Computed values

crystal; case; method; remark; defect formation energy from the H-passivated site, charge state 0 [eV]
O dangling bond (backed by one Si) near the interface of SiO2 on 3C-SiC(001); 3.6 Å into the amorphous SiO2 from interface 1, Fermi level at the VBM of 3C-SiC, against H2 molecules; hybrid DFT (HSE06); "one site in one model; not checked against measurements"; 3.27